Calculated properties

rock-salt zirconium monoarsenide, biaxial ε_∥ = +1%, (001) plane | r2SCAN | N(E) within ~0.2 eV of E_F: 0.508 states/eV per atom | average Fermi velocity: 7.323 10⁵ m/s
trigonal Ga₂NAs in P3m1 | PW91 | N(E) within ~0.2 eV of E_F: 0.138 states/eV per atom
rhombohedral BiRu₂LaO₆ in R32 | WC | N(E) within ~0.2 eV of E_F: 0.616 states/eV per atom | near-E_F spin polarization: -44.84 % | maximum atom-resolved spin moment: 0.512 μB
hexagonal MoTiN₂ in P6₃/mmc, biaxial ε_∥ = +2%, (0001) plane | PBE | N(E) within ~0.2 eV of E_F: 0.631 states/eV per atom
orthorhombic ordered Nb₀.₅Ta₀.₅Si in Pmm2, [001] axis strained uniaxially by -3% | LDA | N(E) within ~0.2 eV of E_F: 0.396 states/eV per atom | average Fermi velocity: 6.946 10⁵ m/s
C40 vanadium disilicide in P6₄22 | PBEsol | N(E) within ~0.2 eV of E_F: 0.586 states/eV per atom
hexagonal ReZrSe₄ in P6̄m2, [112̄0] axis strained uniaxially by +1.6% | rev-vdW-DF2 | N(E) within ~0.2 eV of E_F: 0.592 states/eV per atom
orthorhombic ZrSi₃C₂Ge₂ in Amm2 | PBEsol | N(E) within ~0.2 eV of E_F: 0.240 states/eV per atom